Calculated properties

- cubic Laves phase NaAu2, r2SCAN-relaxed structure: LAK Sharvin conductance per unit area through the (001) plane 0.505 ×10¹⁵ S/m², Sharvin conductance per unit area through the (110) plane 0.502 ×10¹⁵ S/m², Sharvin conductance per unit area through the (111) plane 0.478 ×10¹⁵ S/m²
- MgNi2P [Pnma, No. 62], r²SCAN geometry, cell setting with c < b < a: PBEsol Sharvin conductance per unit area through the (111) plane 0.327 ×10¹⁵ S/m²